Computed values

At the PBEsol level, a Sb substitutional on Si in beta-trisilicon tetranitride (charge -1, Sb relaxed off the site, like an interstitial beside a vacancy) (remark: its small supercell probably lowers the symmetry) shows an on-site force constant of Sb (softest direction) of 15.2 eV/Å², an on-site force constant of Sb (intermediate direction) of 18.2 eV/Å² and an on-site force constant of Sb (stiffest direction) of 28.6 eV/Å².
At the r2SCAN level, a Sb substitutional on C in 3C-carborundum (No. 216) (charge +1) shows an on-site force constant of Sb (in any direction) of 28.6 eV/Å².
At the PBEsol level, a Sb substitutional on P in 3C-gallium(III) phosphide (neutral) shows an on-site force constant of Sb (in any direction) of 12.2 eV/Å².
According to r2SCAN, Sb on In's site in wurtzite InN (P63mc) (charge +2) has an on-site force constant of Sb (softest direction) of 25.7 eV/Å², an on-site force constant of Sb (intermediate direction) of 26.8 eV/Å² and an on-site force constant of Sb (stiffest direction) of 26.8 eV/Å².
According to PBEsol, Sb on Si's site in zinc-blende GeSi (F-43m) (ordered model, charge +1) has an on-site force constant of Sb (in any direction) of 11.2 eV/Å².
At the HSE06 level, a Sb substitutional on Zn in ZnInGaO4 (IGZO) (No. 160) (ordered model, charge +1) (remark: its small supercell probably lowers the symmetry) shows an on-site force constant of Sb (softest direction) of 15.4 eV/Å², an on-site force constant of Sb (intermediate direction) of 16.7 eV/Å² and an on-site force constant of Sb (stiffest direction) of 17.2 eV/Å².
At the r2SCAN level, a Sb substitutional on Mg in rock-salt magnesia (charge +1) shows an on-site force constant of Sb (in any direction) of 18.3 eV/Å².
At the PBEsol level, a Sb substitutional on As in zinc-blende aluminium arsenide (neutral) shows an on-site force constant of Sb (in any direction) of 10.5 eV/Å².
At the HSE06 level, Sb on Si's site in diamond cubic Si (Fd-3m) (charge +1) shows an on-site force constant of Sb (in any direction) of 13.4 eV/Å².
At the r2SCAN level, a Sb substitutional on Al in zinc-blende aluminium phosphide (No. 216) (neutral) shows an on-site force constant of Sb (in any direction) of 9.0 eV/Å².
At the HSE06 level, a Sb substitutional on Ga in zinc-blende gallium(III) arsenide (neutral) (remark: rough, as its electronic state depends on the k-points; the force constants are rough) shows an on-site force constant of Sb (softest direction) of 8.5 eV/Å², an on-site force constant of Sb (intermediate direction) of 8.8 eV/Å² and an on-site force constant of Sb (stiffest direction) of 8.8 eV/Å².